Computed values

We ran r2SCAN+U on K₂CrOF₅ (space group Cmcm, no. 63) and found that its mean on-site interatomic force constant (IFC) for K is 35 N/m, its mean on-site interatomic force constant (IFC) for Cr is 677 N/m, its mean on-site interatomic force constant (IFC) for O is 281 N/m and its mean on-site interatomic force constant (IFC) for F is 127 N/m.
When Ni2HfSnO6 (space group R3) is calculated with r2SCAN+U, the mean on-site interatomic force constant (IFC) for Ni is 192 N/m, the mean on-site interatomic force constant (IFC) for Hf is 355 N/m, the mean on-site interatomic force constant (IFC) for Sn is 415 N/m and the mean on-site interatomic force constant (IFC) for O is 213 N/m.
We ran r2SCAN+rVV10 on InSbSe (space group Cm) and found that its mean on-site interatomic force constant (IFC) for In is 115 N/m, its mean on-site interatomic force constant (IFC) for Sb is 125 N/m and its mean on-site interatomic force constant (IFC) for Se is 93 N/m.
When SrPd(SeO3)2 (space group C2/c) is calculated with r2SCAN, the mean on-site interatomic force constant (IFC) for Sr is 90 N/m, the mean on-site interatomic force constant (IFC) for Pd is 345 N/m, the mean on-site interatomic force constant (IFC) for Se is 530 N/m and the mean on-site interatomic force constant (IFC) for O is 230 N/m.
We ran r2SCAN on Li2PdO2 (space group Immm) and found that its mean on-site interatomic force constant (IFC) for Li is 74 N/m, its mean on-site interatomic force constant (IFC) for Pd is 328 N/m and its mean on-site interatomic force constant (IFC) for O is 200 N/m.
When double perovskite lanthanum nickel manganite (space group P2₁/c, no. 14) is calculated with r2SCAN+U, the mean on-site interatomic force constant (IFC) for La is 174 N/m, the mean on-site interatomic force constant (IFC) for Ni is 227 N/m, the mean on-site interatomic force constant (IFC) for Mn is 458 N/m and the mean on-site interatomic force constant (IFC) for O is 173 N/m.
When Li₂PaWO₆ (space group P1̄, no. 2) is calculated with r2SCAN, the mean on-site interatomic force constant (IFC) for Li is 58 N/m, the mean on-site interatomic force constant (IFC) for Pa is 374 N/m, the mean on-site interatomic force constant (IFC) for W is 476 N/m and the mean on-site interatomic force constant (IFC) for O is 159 N/m.
When RbSbO₂ (space group C2/c, no. 15) is calculated with r2SCAN, the mean on-site interatomic force constant (IFC) for Rb is 38 N/m, the mean on-site interatomic force constant (IFC) for Sb is 331 N/m and the mean on-site interatomic force constant (IFC) for O is 167 N/m.
We ran r2SCAN on A-type thulium oxyorthosilicate and found that its mean on-site interatomic force constant (IFC) for Tm is 257 N/m, its mean on-site interatomic force constant (IFC) for Si is 733 N/m and its mean on-site interatomic force constant (IFC) for O is 273 N/m.
We ran r2SCAN+U on Ag₅Cr₂F₁₂ (space group C2/m, no. 12) and found that its mean on-site interatomic force constant (IFC) for Ag is 83 N/m, its mean on-site interatomic force constant (IFC) for Cr is 440 N/m and its mean on-site interatomic force constant (IFC) for F is 108 N/m.
When AlAsO₃ (aluminum arsenite) (space group R3̄, no. 148) is calculated with r2SCAN+rVV10, the mean on-site interatomic force constant (IFC) for Al is 344 N/m, the mean on-site interatomic force constant (IFC) for As is 388 N/m and the mean on-site interatomic force constant (IFC) for O is 269 N/m.
We ran r2SCAN on RbNa5Be8O11 (space group P-1) and found that its mean on-site interatomic force constant (IFC) for Rb is 67 N/m, its mean on-site interatomic force constant (IFC) for Na is 54 N/m, its mean on-site interatomic force constant (IFC) for Be is 298 N/m and its mean on-site interatomic force constant (IFC) for O is 264 N/m.
We ran r2SCAN on L21 Co₂NbGa and found that its mean on-site interatomic force constant (IFC) for Co is 140 N/m, its mean on-site interatomic force constant (IFC) for Nb is 230 N/m and its mean on-site interatomic force constant (IFC) for Ga is 149 N/m.
We ran r2SCAN+rVV10 on Al(OH)₂Br·2H₂O (space group C2/c, no. 15) and found that its mean on-site interatomic force constant (IFC) for Al is 371 N/m, its mean on-site interatomic force constant (IFC) for O is 538 N/m, its mean on-site interatomic force constant (IFC) for H is 267 N/m and its mean on-site interatomic force constant (IFC) for Br is 39 N/m.
We ran r2SCAN+rVV10 on defect chalcopyrite HgIn₂Te₄ (space group I4̄, no. 82) and found that its mean on-site interatomic force constant (IFC) for Hg is 62 N/m, its mean on-site interatomic force constant (IFC) for In is 113 N/m and its mean on-site interatomic force constant (IFC) for Te is 96 N/m.
We ran r2SCAN+U on AgMnV₂O₇ (space group C2, no. 5) and found that its mean on-site interatomic force constant (IFC) for Ag is 75 N/m, its mean on-site interatomic force constant (IFC) for Mn is 253 N/m, its mean on-site interatomic force constant (IFC) for V is 714 N/m and its mean on-site interatomic force constant (IFC) for O is 227 N/m.